Simulation summary

[r2SCAN] Ge (Fd-3m), ordered substitutional alloy with Pb occupying 1/16 of the Ge sites, neutral Ge15Pb cell of symmetry F-43m, in shear on (111) along [11-2], other stresses relaxed: strain normal to the shear plane at 21% shear strain = 0.4 %, strain normal to the shear plane at 24.5% shear strain = 0.5 %, strain normal to the shear plane at 28% shear strain = 0.4 %, strain normal to the shear plane at 31.5% shear strain = 0.3 %, strain normal to the shear plane at 35% shear strain = 0.0 %, strain normal to the shear plane at 38.5% shear strain = -0.3 %